{"formula": "ScBi2AlO6", "sg": "R3", "xc": "GGA-PBEsol", "elastic tensor component C13 [GPa]": 109.8, "elastic tensor component C33 [GPa]": 164.1, "elastic tensor component C44 [GPa]": 54.77, "Poisson's ratio (Hill)": 0.339, "longitudinal wave speed cL in a polycrystal [km/s]": 5.480, "transverse acoustic velocity vT in polycrystalline form [km/s]": 2.704}
{"formula": "gamma-TiAl", "sg": "P4/mmm", "xc": "GGA-PBEsol", "elastic tensor component C13 [GPa]": 91.22, "elastic tensor component C33 [GPa]": 176.7, "elastic tensor component C44 [GPa]": 120.5}
{"formula": "bct Sn", "sg": "I4/mmm", "measured": "Sn (tetragonal, I41/amd): Poisson's ratio = 0.33 (298 K)", "xc": "GGA-PBE", "elastic tensor component C13 [GPa]": 43.60, "elastic tensor component C33 [GPa]": 74.43, "elastic tensor component C44 [GPa]": 10.08, "Poisson's ratio (Hill)": 0.386}
{"formula": "ordered Sn0.5Si0.5C", "sg": "P6_3mc", "xc": "PBE+D3(BJ)", "elastic tensor component C13 [GPa]": 51.50, "elastic tensor component C33 [GPa]": 403.3, "elastic tensor component C44 [GPa]": 94.31}